Calculated properties

PBE0-D3(BJ) predicts that gaseous MgCl(SMe) has a Mg-L bond length (L bound through Cl) of 2.180 Å, a Mg-L bond length (L bound through S) of 2.275 Å, an IAO atomic charge at the Mg centre of 1.52 e and a Bader charge of the central Mg atom of 1.64 e.
ωB97X-D3(BJ) gives gaseous MgCl(OH)⁺ (doublet, cation of: chloro(hydroxo)magnesium) an interatomic distance d(Mg-Cl) of 2.192 Å, an interatomic distance d(Mg-O) of 1.852 Å and a Cl–Mg–O angle of 78 °.